Relaxed structures from a DFT study of Ge on Ga's site at the Ga core of the 30° Shockley partial in GaAs (F-43m)

They can include metastable forms and reference structures, such as a clean host or a free molecule. Learned potentials proposed many of the starting structures, and made any amorphous part.

The defect in the perfect supercell (As288Ga287Ge, net moment 1 μB), relaxed in r2SCAN:
576
Lattice="20.8284 -19.6372 0 20.8284 19.6372 0 0 0 16.0337" pbc="T T T"
As 20.83 -17.185 0.001
Ga 23.144 -16.367 0.001
As 16.201 -13.911 0.001
As 23.143 -13.913 0.001
Ga 18.515 -13.093 0
Ga 25.457 -13.096 0.001
As 11.572 -10.639 0
As 18.515 -10.639 0.001
As 25.456 -10.641 0.001
Ga 13.886 -9.821 0.001
Ga 20.829 -9.821 0
Ga 27.77 -9.823 0.001
As 13.886 -7.367 0
As 20.827 -7.367 0
As 27.763 -7.368 0.003
Ga 9.259 -6.548 0.001
Ga 16.2 -6.549 0
Ga 23.141 -6.549 0
Ga 30.071 -6.545 0.014
As 9.258 -4.094 0.001
As 16.201 -4.094 0.001
As 23.143 -4.094 0.001
As 30.084 -4.092 0
As 37.032 -4.091 0.004
Ga 4.631 -3.275 0.001
Ga 11.572 -3.276 0.001
Ga 18.515 -3.277 0.001
Ga 25.456 -3.274 0.001
Ga 32.392 -3.261 0.014
As 4.63 -0.821 0.001
As 11.572 -0.822 0.001
As 18.515 -0.823 0.001
As 25.457 -0.82 0
As 32.399 -0.811 0.003
As 39.346 -0.819 0.001
Ga 0.003 -0.002 0.002
Ga 6.944 -0.004 0.001
Ga 13.887 -0.004 0.001
Ga 20.829 -0.003 0.001
Ga 27.77 -0.001 0.001
Ga 34.716 0 0.001
As 6.943 2.45 0
As 13.887 2.45 0.001
As 20.83 2.451 0.001
As 27.772 2.453 0.001
As 34.715 2.454 0.001
Ga 9.258 3.267 0.001
Ga 16.201 3.267 0.001
Ga 23.144 3.27 0.001
Ga 30.085 3.273 0.001
Ga 37.03 3.272 0
As 9.257 5.722 0.001
As 16.202 5.721 0.002
As 23.144 5.725 0.001
As 30.086 5.727 0
Ga 11.572 6.536 0.002
Ga 18.516 6.54 0.001
Ga 25.458 6.543 0.001
Ga 32.4 6.544 0
As 11.57 8.994 0.003
As 18.517 8.996 0.002
As 25.458 8.998 0.001
Ga 13.89 9.791 0.007
Ga 20.832 9.816 0.001
Ga 27.772 9.817 0.001
As 13.92 12.246 0.046
As 20.832 12.27 0.002
As 27.773 12.271 0.001
Ga 16.225 13.093 0.007
Ga 23.146 13.089 0.001
As 23.145 15.543 0.001
Ga 18.52 16.364 0.002
Ga 19.672 -16.367 2.005
As 19.671 -13.913 2.005
As 26.615 -13.913 2.005
Ga 15.043 -13.093 2.005
Ga 21.985 -13.095 2.005
As 15.043 -10.639 2.005
As 21.985 -10.64 2.005
As 28.928 -10.641 2.005
Ga 10.415 -9.821 2.005
Ga 17.358 -9.821 2.005
Ga 24.298 -9.822 2.005
As 10.416 -7.367 2.005
As 17.357 -7.367 2.005
As 24.294 -7.368 2.006
As 31.242 -7.369 2.006
Ga 12.729 -6.549 2.005
Ga 19.671 -6.549 2.005
Ga 26.606 -6.549 2.007
Ga 33.552 -6.545 2.019
As 5.787 -4.094 2.005
As 12.729 -4.094 2.005
As 19.672 -4.095 2.005
As 26.613 -4.093 2.005
As 33.559 -4.091 2.006
Ga 8.101 -3.276 2.005
Ga 15.044 -3.276 2.005
Ga 21.986 -3.276 2.005
Ga 28.926 -3.273 2.007
Ga 35.874 -3.272 2.008
As 1.16 -0.82 2.005
As 8.101 -0.822 2.005
As 15.044 -0.822 2.005
As 21.986 -0.821 2.005
As 28.928 -0.819 2.005
As 35.873 -0.819 2.005
Ga 3.474 -0.002 2.006
Ga 10.415 -0.005 2.005
Ga 17.358 -0.004 2.005
Ga 24.3 -0.002 2.005
Ga 31.24 0.006 2.007
Ga 38.188 -0.001 2.005
As 10.415 2.449 2.005
As 17.358 2.45 2.005
As 3.473 2.452 2.005
As 24.301 2.452 2.005
As 31.242 2.459 2.006
As 38.186 2.453 2.005
Ga 5.787 3.269 2.005
Ga 12.729 3.267 2.006
Ga 19.672 3.269 2.005
Ga 26.614 3.271 2.005
Ga 33.557 3.273 2.005
As 12.73 5.721 2.006
As 19.673 5.724 2.005
As 26.615 5.725 2.005
As 33.558 5.727 2.005
Ga 8.101 6.541 2.005
Ga 15.047 6.533 2.01
Ga 21.987 6.543 2.005
Ga 28.929 6.545 2.005
As 15.049 8.988 2.012
As 21.987 8.997 2.005
As 28.929 8.999 2.005
Ga 10.412 9.812 2.008
Ga 17.361 9.814 2.007
Ga 24.302 9.816 2.005
As 17.369 12.269 2.012
As 24.302 12.271 2.006
Ga 19.682 13.089 2.011
Ga 26.616 13.089 2.005
As 19.675 15.544 2.006
Ga 21.989 16.363 2.006
As 20.83 -17.185 4.009
Ga 23.144 -16.367 4.009
As 16.2 -13.912 4.009
As 23.143 -13.913 4.009
Ga 18.514 -13.094 4.009
Ga 25.457 -13.095 4.009
As 11.572 -10.639 4.009
As 18.514 -10.64 4.009
As 25.457 -10.64 4.009
Ga 13.886 -9.821 4.009
Ga 20.828 -9.822 4.009
Ga 27.77 -9.821 4.01
As 13.886 -7.367 4.009
As 20.826 -7.367 4.01
As 27.769 -7.367 4.008
Ga 9.259 -6.548 4.009
Ga 16.199 -6.549 4.008
Ga 23.139 -6.549 4.01
Ga 30.082 -6.548 4.011
As 9.259 -4.094 4.009
As 16.2 -4.095 4.009
As 23.142 -4.094 4.009
As 30.085 -4.093 4.009
As 37.031 -4.094 4.01
Ga 4.631 -3.275 4.01
Ga 11.573 -3.276 4.009
Ga 18.515 -3.277 4.008
Ga 25.456 -3.274 4.009
Ga 32.398 -3.272 4.011
As 4.631 -0.821 4.01
As 11.573 -0.822 4.009
As 18.515 -0.823 4.008
As 25.457 -0.82 4.01
As 32.4 -0.818 4.009
As 39.344 -0.82 4.009
Ga 0.002 -0.002 4.009
Ga 6.945 -0.003 4.009
Ga 13.887 -0.004 4.009
Ga 20.828 -0.003 4.009
Ga 27.77 -0.001 4.009
Ga 34.714 -0.001 4.01
As 13.887 2.45 4.009
As 6.944 2.451 4.009
As 20.829 2.451 4.009
As 27.772 2.453 4.009
As 34.714 2.453 4.009
Ga 9.258 3.269 4.009
Ga 16.203 3.264 4.012
Ga 23.143 3.27 4.009
Ga 30.085 3.275 4.01
Ga 37.029 3.271 4.009
As 9.258 5.723 4.009
As 16.204 5.718 4.013
As 23.144 5.725 4.009
As 30.085 5.728 4.01
Ga 11.572 6.54 4.009
Ga 18.517 6.541 4.011
Ga 25.458 6.543 4.009
Ga 32.4 6.544 4.009
As 11.573 8.996 4.01
As 18.517 8.996 4.011
As 25.459 8.998 4.009
Ga 13.887 9.814 4.01
Ga 20.832 9.815 4.011
Ga 27.772 9.818 4.009
As 13.889 12.269 4.012
As 20.837 12.269 4.013
As 27.773 12.272 4.008
Ga 16.203 13.089 4.01
Ga 23.15 13.089 4.012
As 23.146 15.543 4.01
Ga 18.518 16.363 4.009
Ga 19.672 -16.367 6.013
As 19.672 -13.912 6.013
As 26.615 -13.913 6.013
Ga 15.043 -13.094 6.013
Ga 21.986 -13.094 6.013
As 15.043 -10.64 6.013
As 21.986 -10.64 6.013
As 28.928 -10.64 6.013
Ga 10.415 -9.82 6.013
Ga 17.357 -9.822 6.013
Ga 24.299 -9.821 6.013
As 10.415 -7.366 6.013
As 17.355 -7.367 6.013
As 24.299 -7.367 6.013
As 31.242 -7.367 6.012
Ga 12.729 -6.548 6.013
Ga 19.667 -6.549 6.013
Ga 26.613 -6.548 6.013
Ga 33.557 -6.548 6.013
As 5.788 -4.093 6.013
As 12.73 -4.095 6.013
As 19.671 -4.095 6.013
As 26.613 -4.094 6.013
As 33.557 -4.092 6.012
Ga 8.102 -3.276 6.013
Ga 15.044 -3.277 6.013
Ga 21.985 -3.275 6.013
Ga 28.927 -3.274 6.013
Ga 35.872 -3.274 6.013
As 1.159 -0.821 6.013
As 8.102 -0.821 6.013
As 15.044 -0.822 6.013
As 21.985 -0.821 6.013
As 28.928 -0.82 6.013
As 35.872 -0.82 6.013
Ga 3.473 -0.003 6.013
Ga 10.416 -0.004 6.013
Ga 17.359 -0.007 6.014
Ga 24.298 -0.001 6.013
Ga 31.242 0 6.013
Ga 38.187 -0.002 6.013
As 17.361 2.446 6.014
As 3.473 2.452 6.013
As 10.416 2.451 6.013
As 24.3 2.453 6.013
As 31.242 2.454 6.013
As 38.186 2.453 6.013
Ga 5.787 3.269 6.013
Ga 12.73 3.268 6.013
Ga 19.673 3.269 6.014
Ga 26.613 3.271 6.013
Ga 33.556 3.272 6.013
As 12.73 5.723 6.013
As 19.674 5.723 6.014
As 26.615 5.726 6.013
As 33.557 5.726 6.013
Ga 8.1 6.542 6.013
Ga 15.045 6.54 6.014
Ga 21.988 6.542 6.014
Ga 28.927 6.548 6.013
As 15.044 8.996 6.014
As 21.989 8.996 6.014
As 28.929 9.001 6.013
Ga 10.413 9.816 6.013
Ga 17.359 9.815 6.014
Ga 24.303 9.816 6.014
As 17.359 12.271 6.014
As 24.307 12.27 6.014
Ga 19.675 13.089 6.014
Ga 26.62 13.089 6.014
As 19.674 15.543 6.013
Ga 21.988 16.362 6.013
As 20.83 -17.185 8.017
Ga 23.144 -16.367 8.017
As 16.2 -13.912 8.017
As 23.143 -13.913 8.017
Ga 18.514 -13.094 8.017
Ga 25.457 -13.095 8.017
As 11.572 -10.638 8.017
As 18.514 -10.64 8.017
As 25.457 -10.64 8.017
Ga 13.886 -9.821 8.017
Ga 20.827 -9.822 8.017
Ga 27.77 -9.821 8.016
As 13.886 -7.367 8.018
As 20.825 -7.368 8.015
As 27.769 -7.367 8.017
Ga 9.26 -6.548 8.018
Ga 16.2 -6.549 8.018
Ga 23.137 -6.549 8.015
Ga 30.082 -6.548 8.014
As 9.259 -4.094 8.018
As 16.201 -4.095 8.017
As 23.142 -4.094 8.017
As 30.085 -4.093 8.017
As 37.03 -4.093 8.017
Ga 4.631 -3.275 8.017
Ga 11.573 -3.276 8.017
Ga 18.515 -3.277 8.018
Ga 25.455 -3.274 8.016
Ga 32.398 -3.272 8.014
As 4.63 -0.821 8.017
As 11.573 -0.822 8.017
As 18.516 -0.824 8.018
As 25.456 -0.82 8.016
As 32.399 -0.818 8.017
As 39.344 -0.82 8.017
Ga 0.002 -0.002 8.018
Ga 6.945 -0.003 8.017
Ga 13.887 -0.004 8.017
Ga 20.829 -0.004 8.018
Ga 27.769 -0.001 8.016
Ga 34.714 -0.001 8.016
As 6.944 2.451 8.017
As 13.887 2.45 8.018
As 20.83 2.451 8.018
As 27.771 2.453 8.017
As 34.714 2.453 8.017
Ga 9.258 3.269 8.018
Ga 16.202 3.266 8.016
Ga 23.144 3.27 8.018
Ga 30.084 3.276 8.015
Ga 37.029 3.271 8.017
As 9.258 5.724 8.017
As 16.203 5.719 8.015
As 23.145 5.724 8.018
As 30.085 5.729 8.016
Ga 11.572 6.54 8.017
Ga 18.516 6.542 8.017
Ga 25.458 6.543 8.018
Ga 32.4 6.545 8.017
As 11.572 8.996 8.017
As 18.516 8.997 8.018
As 25.459 8.998 8.018
Ga 13.887 9.815 8.019
Ga 20.831 9.816 8.017
Ga 27.773 9.817 8.018
As 13.887 12.27 8.016
As 20.835 12.27 8.015
As 27.774 12.271 8.019
Ga 16.202 13.089 8.019
Ga 23.148 13.089 8.016
As 23.145 15.543 8.017
Ga 18.517 16.363 8.017
Ga 19.672 -16.367 10.021
As 19.671 -13.913 10.021
As 26.615 -13.913 10.021
Ga 15.044 -13.092 10.021
Ga 21.985 -13.095 10.021
As 15.044 -10.639 10.021
As 21.984 -10.641 10.021
As 28.927 -10.641 10.021
Ga 10.415 -9.821 10.022
Ga 17.358 -9.821 10.021
Ga 24.298 -9.822 10.021
As 10.416 -7.367 10.022
As 17.357 -7.367 10.021
As 24.292 -7.368 10.018
As 31.24 -7.369 10.019
Ga 12.73 -6.549 10.022
Ga 19.671 -6.549 10.022
Ga 26.604 -6.548 10.017
Ga 33.549 -6.542 10.008
As 5.787 -4.094 10.022
As 12.73 -4.094 10.022
As 19.672 -4.095 10.022
As 26.612 -4.093 10.02
As 33.558 -4.09 10.019
Ga 8.101 -3.276 10.022
Ga 15.044 -3.276 10.022
Ga 21.986 -3.276 10.021
Ga 28.925 -3.273 10.018
Ga 35.874 -3.271 10.019
As 1.16 -0.82 10.021
As 8.101 -0.822 10.022
As 15.044 -0.822 10.022
As 21.987 -0.821 10.022
As 28.928 -0.819 10.02
As 35.872 -0.818 10.021
Ga 3.474 -0.002 10.021
Ga 10.415 -0.005 10.021
Ga 17.358 -0.004 10.022
Ga 24.3 -0.002 10.021
Ga 31.239 0.008 10.017
Ga 38.188 -0.001 10.021
As 10.415 2.45 10.022
As 17.358 2.45 10.022
As 3.473 2.452 10.021
As 24.301 2.452 10.022
As 31.241 2.46 10.018
As 38.186 2.453 10.021
Ga 5.787 3.269 10.022
Ga 12.729 3.267 10.021
Ga 19.672 3.269 10.022
Ga 26.615 3.271 10.021
Ga 33.557 3.273 10.021
As 12.73 5.722 10.021
As 19.673 5.724 10.022
As 26.616 5.725 10.022
As 33.558 5.727 10.021
Ga 8.1 6.541 10.021
Ga 15.046 6.535 10.019
Ga 21.987 6.543 10.022
Ga 28.929 6.544 10.022
As 15.046 8.991 10.019
As 21.987 8.997 10.022
As 28.93 8.998 10.022
Ga 10.412 9.812 10.019
Ga 17.359 9.815 10.022
Ga 24.302 9.816 10.022
As 17.365 12.27 10.019
As 24.302 12.27 10.022
Ga 19.68 13.089 10.019
Ga 26.616 13.089 10.022
As 19.675 15.544 10.021
Ga 21.989 16.363 10.021
As 20.829 -17.185 12.026
Ga 23.143 -16.367 12.025
As 16.201 -13.91 12.025
As 23.142 -13.913 12.025
Ga 18.515 -13.093 12.026
Ga 25.456 -13.096 12.025
As 11.572 -10.639 12.026
As 18.515 -10.639 12.025
As 25.455 -10.641 12.025
Ga 13.887 -9.821 12.026
Ga 20.829 -9.821 12.026
Ga 27.769 -9.823 12.024
As 13.886 -7.367 12.026
As 20.828 -7.367 12.026
As 27.759 -7.368 12.021
Ga 9.259 -6.548 12.026
Ga 16.2 -6.549 12.026
Ga 23.142 -6.549 12.025
Ga 30.067 -6.544 12.009
As 9.258 -4.094 12.026
As 16.201 -4.095 12.026
As 23.143 -4.094 12.025
As 30.083 -4.091 12.025
As 37.032 -4.09 12.024
Ga 4.631 -3.276 12.026
Ga 11.573 -3.276 12.026
Ga 18.515 -3.277 12.026
Ga 25.456 -3.275 12.025
Ga 32.39 -3.258 12.009
As 4.63 -0.821 12.026
As 11.572 -0.822 12.026
As 18.515 -0.822 12.026
As 25.457 -0.821 12.025
As 32.398 -0.808 12.021
As 39.345 -0.819 12.026
Ga 0.003 -0.002 12.025
Ga 6.944 -0.004 12.026
Ga 13.887 -0.004 12.026
Ga 20.829 -0.003 12.026
Ga 27.771 -0.001 12.025
Ga 34.715 0.001 12.025
As 6.943 2.45 12.026
As 13.887 2.45 12.026
As 20.829 2.451 12.026
As 27.772 2.453 12.026
As 34.715 2.455 12.025
Ga 9.258 3.267 12.026
Ga 16.202 3.267 12.027
Ga 23.143 3.27 12.026
Ga 30.086 3.273 12.025
Ga 37.03 3.273 12.025
As 9.257 5.721 12.026
As 16.202 5.721 12.026
As 23.144 5.725 12.026
As 30.086 5.727 12.026
Ga 11.571 6.536 12.025
Ga 18.516 6.54 12.026
Ga 25.458 6.543 12.026
Ga 32.401 6.544 12.026
As 11.569 8.993 12.024
As 18.517 8.996 12.025
As 25.458 8.998 12.026
Ga 13.887 9.794 12.025
Ga 20.832 9.816 12.026
Ga 27.772 9.817 12.026
As 13.915 12.25 11.983
As 20.833 12.27 12.026
As 27.773 12.271 12.026
Ga 16.222 13.095 12.025
Ga 23.147 13.089 12.027
As 23.145 15.543 12.026
Ga 18.52 16.365 12.025
Ga 19.676 -16.362 14.03
As 19.674 -13.909 14.03
As 26.609 -13.919 14.03
Ga 15.044 -13.093 14.03
Ga 21.988 -13.092 14.03
As 28.919 -10.65 14.029
As 15.043 -10.639 14.03
As 21.987 -10.638 14.03
Ga 10.415 -9.821 14.03
Ga 17.358 -9.821 14.03
Ga 24.301 -9.821 14.03
As 10.415 -7.367 14.03
As 17.357 -7.367 14.03
As 24.299 -7.366 14.03
As 31.182 -7.393 14.026
Ga 12.729 -6.548 14.03
Ga 19.671 -6.549 14.03
Ga 26.612 -6.548 14.03
Ge 33.554 -6.547 14.033
As 5.787 -4.094 14.03
As 12.73 -4.094 14.03
As 19.672 -4.095 14.03
As 26.613 -4.093 14.03
As 33.561 -4.027 14.026
Ga 8.102 -3.276 14.03
Ga 15.044 -3.276 14.03
Ga 21.986 -3.276 14.03
Ga 28.924 -3.272 14.03
Ga 35.892 -3.258 14.03
As 1.157 -0.822 14.03
As 8.101 -0.822 14.03
As 15.044 -0.822 14.03
As 21.986 -0.821 14.03
As 28.928 -0.819 14.03
As 35.878 -0.808 14.029
Ga 3.472 -0.005 14.03
Ga 10.415 -0.004 14.03
Ga 17.358 -0.005 14.03
Ga 24.3 -0.002 14.03
Ga 31.242 0.001 14.03
Ga 38.193 0.008 14.031
As 3.47 2.449 14.03
As 17.359 2.449 14.031
As 10.415 2.45 14.03
As 24.3 2.452 14.03
As 31.243 2.454 14.03
As 38.19 2.46 14.03
Ga 5.783 3.265 14.03
Ga 12.729 3.267 14.03
Ga 19.672 3.269 14.03
Ga 26.614 3.271 14.03
Ga 33.558 3.272 14.03
As 12.73 5.722 14.03
As 19.673 5.723 14.031
As 26.615 5.725 14.03
As 33.558 5.726 14.03
Ga 8.094 6.533 14.03
Ga 15.045 6.536 14.031
Ga 21.987 6.543 14.031
Ga 28.929 6.545 14.03
As 15.048 8.992 14.031
As 21.988 8.997 14.031
As 28.929 8.999 14.03
Ga 10.406 9.79 14.03
Ga 17.363 9.812 14.031
Ga 24.302 9.816 14.03
As 17.363 12.268 14.032
As 24.303 12.271 14.031
Ga 19.679 13.089 14.031
Ga 26.617 13.089 14.031
As 19.674 15.543 14.03
Ga 21.988 16.361 14.03
